First-principles data

We ran r²SCAN on HSE06 geometries on N on O's site in HfO2 in Pca21 (charge +2, spin 1/2, on the O site with 3 Hf at a mean 2.10 Å, about C1 symmetry, nucleus: O with 3 Hf at 2.05 to 2.14 Å, 2.54 Å from the atom with the most spin) (remark: the electron may be partly the host's own; in a test radical the isotropic part was over 25% off the all-electron value) and found that its ¹⁷O isotropic hyperfine coupling constant is -12.7 MHz and its uniaxial hyperfine constant b of the oxygen-17 nucleus (A∥ = a + 2b) is -6.80 MHz.

We ran r²SCAN on HSE06 geometries on substitutional vanadium on the zinc site in ZnO (zinc(II) oxide) (charge +2, spin 1/2, about Cs symmetry, nucleus: O with 4 Zn at 1.95 to 1.99 Å, 3.79 Å from the atom with the most spin, mean of 2 alike) (remark: in a test radical the isotropic part was over 25% off the all-electron value) and found that its ¹⁷O isotropic hyperfine coupling constant is -1.32 MHz and its uniaxial hyperfine constant b of the oxygen-17 nucleus (A∥ = a + 2b) is -0.26 MHz.

When the complex formed by substitutional iron on the gallium site and hydrogen at an interstitial site in monoclinic gallium(III) oxide (charge +1, spin 5/2, on the Ga site with 6 O at a mean 2.00 Å, about Cs symmetry, nucleus: O with 2 Ga at 1.84 to 1.96 Å and 1 Fe at 1.92 Å, 1.92 Å from the atom with the most spin, mean of 2 alike) is calculated with DFT-HSE06, the ¹⁷O isotropic hyperfine coupling constant is -13.7 MHz, the uniaxial hyperfine constant b of the oxygen-17 nucleus (A∥ = a + 2b) is -2.19 MHz, the ¹⁷O quadrupole coupling constant is 4.10 MHz, the nuclear quadrupole coupling asymmetry η is 0.66, the spin-up minus spin-down electron count in the atom's Voronoi cell is 0.157 electrons and the s-orbital spin population in the atom's PAW sphere is 0.008 electrons.

We ran r²SCAN on HSE06 geometries on substitutional nitrogen on the oxygen site in baddeleyite (zirconium dioxide) (charge +2, spin 1/2, on the O site with 3 Zr at a mean 2.09 Å, about C1 symmetry, nucleus: O with 4 Zr at 2.14 to 2.29 Å, 2.62 Å from the atom with the most spin) (remark: in a test radical the isotropic part was over 25% off the all-electron value) and found that its ¹⁷O isotropic hyperfine coupling constant is -3.72 MHz and its uniaxial hyperfine constant b of the oxygen-17 nucleus (A∥ = a + 2b) is -2.29 MHz.

When an oxygen interstitial in ordered Hf0.5Zr0.5O2 in Pc (polar orthorhombic phase, Hf and Zr in alternate (001) planes, charge +1, spin 1/2, about C1 symmetry, nucleus: O with 2 Hf at 2.06 to 2.16 Å and 1 Zr at 2.14 Å, 2.54 Å from the atom with the most spin) is calculated with r²SCAN on HSE06 geometries (remark: this charge is never the stable one; in a test radical the isotropic part was over 25% off the all-electron value), the ¹⁷O isotropic hyperfine coupling constant is -10.8 MHz and the uniaxial hyperfine constant b of the oxygen-17 nucleus (A∥ = a + 2b) is -7.58 MHz.

We ran PBEsol on HSE06 geometries on the complex formed by substitutional nitrogen on the oxygen site and hydrogen at an interstitial site in anatase titania (charge +1, spin 1/2, about Cs symmetry, nucleus: O with 3 Ti at 1.92 to 2.05 Å, 2.55 Å from the atom with the most spin, mean of 2 alike) (remark: this charge is never the stable one) and found that its ¹⁷O isotropic hyperfine coupling constant is -11.2 MHz, its uniaxial hyperfine constant b of the oxygen-17 nucleus (A∥ = a + 2b) is -10.6 MHz, its ¹⁷O quadrupole coupling constant is 1.54 MHz and its spin-up minus spin-down electron count in the atom's Voronoi cell is 0.067 electrons.

When substitutional indium on the aluminum site in alpha-aluminum oxide in R-3c (charge -1, spin 1/2, about C3 symmetry, nucleus: O with 4 Al at 1.85 to 1.99 Å, 3.15 Å from the atom with the most spin, mean of 3 alike) is calculated with PBEsol on HSE06 geometries (remark: this charge is never the stable one), the ¹⁷O isotropic hyperfine coupling constant is -11.7 MHz, the uniaxial hyperfine constant b of the oxygen-17 nucleus (A∥ = a + 2b) is -0.43 MHz, the ¹⁷O quadrupole coupling constant is 2.19 MHz and the spin-up minus spin-down electron count in the atom's Voronoi cell is 0.006 electrons.

When the complex formed by substitutional arsenic on the silicon site and substitutional arsenic on the silicon site in alpha-quartz silicon dioxide (charge +1, spin 1/2, about C1 symmetry, nucleus: O with 1 Si at 1.66 Å and 1 As at 1.68 Å, 4.41 Å from the atom with the most spin) is calculated with r²SCAN on HSE06 geometries (remark: this charge is never the stable one; in a test radical the isotropic part was over 25% off the all-electron value), the ¹⁷O isotropic hyperfine coupling constant is -8.65 MHz and the uniaxial hyperfine constant b of the oxygen-17 nucleus (A∥ = a + 2b) is -3.10 MHz.

When a vacancy of Ga next to a vacancy of O in InGaZnO4 in P2/m (Ga and Zn ordered in rows, charge 0, spin 1/2, on the O site with 2 Ga and 2 Zn at a mean 1.99 Å, about C1 symmetry, nucleus: O with 3 In at 2.10 to 2.11 Å, 3.1 Å from the atom with the most spin) is calculated with r²SCAN on HSE06 geometries (remark: in a test radical the isotropic part was over 25% off the all-electron value), the ¹⁷O isotropic hyperfine coupling constant is -9.33 MHz and the uniaxial hyperfine constant b of the oxygen-17 nucleus (A∥ = a + 2b) is -8.20 MHz.

When the complex formed by substitutional zinc on the indium site and an indium vacancy defect in bixbyite indium(III) oxide in Ia-3 (charge -1, spin 1/2, on the In site with 6 O at a mean 2.18 Å and the In site with 6 O at a mean 2.19 Å, about C1 symmetry, nucleus: O with 1 O at 1.31 Å and 1 In at 2.35 Å, 1.31 Å from the atom with the most spin) is calculated with DFT-HSE06, the ¹⁷O isotropic hyperfine coupling constant is -43.4 MHz, the uniaxial hyperfine constant b of the oxygen-17 nucleus (A∥ = a + 2b) is -73.5 MHz, the ¹⁷O quadrupole coupling constant is -13.8 MHz, the nuclear quadrupole coupling asymmetry η is 0.79, the spin-up minus spin-down electron count in the atom's Voronoi cell is 0.416 electrons and the s-orbital spin population in the atom's PAW sphere is 0.008 electrons.